Computed values

| Crystal | Symmetry | Functional | Result |
|---|---|---|---|
| monoclinic CaNiAl$_3$ | P2$_1$/m, No. 11 | r2SCAN meta-GGA | ħω_p (intraband, unscreened) 4.54 eV; minimum unscreened ħω_p over polarizations 3.36 eV; energy of the lowest-lying plasmon 14.40 eV; plasmonic figure of merit −ε′/ε″ at 633 nm 0.23; solar absorptance of an opaque sample 37 %; fraction of daylight transmitted by a 10-nm-thick film 26 % |
| Sr2PdSn8 | P4/mmm | r2SCAN meta-GGA | ħω_p (intraband, unscreened) 4.05 eV; energy of the lowest-lying plasmon 12.88 eV; plasmonic figure of merit −ε′/ε″ at 633 nm 1.1; solar absorptance of an opaque sample 22 %; fraction of daylight transmitted by a 10-nm-thick film 19 %; width of the photon-energy range with hyperbolic dispersion 0.00 eV |
| AgCr2Te4 | Fd-3m | r2SCAN+rVV10 | ħω_p (intraband, unscreened) 2.68 eV; energy of the lowest-lying plasmon 16.66 eV; solar absorptance of an opaque sample 63 %; fraction of daylight transmitted by a 10-nm-thick film 44 %; average imaginary part of the interband relative permittivity (800–2500 nm) 12 |
| monoclinic Cu$_2$Ag$_2$Zn$_3$ | C2/m, No. 12 | r2SCAN meta-GGA | ħω_p (intraband, unscreened) 8.69 eV; minimum unscreened ħω_p over polarizations 8.01 eV; energy of the lowest-lying plasmon 10.05 eV; plasmonic figure of merit −ε′/ε″ at 633 nm 2.6; solar absorptance of an opaque sample 18 %; fraction of daylight transmitted by a 10-nm-thick film 41 % |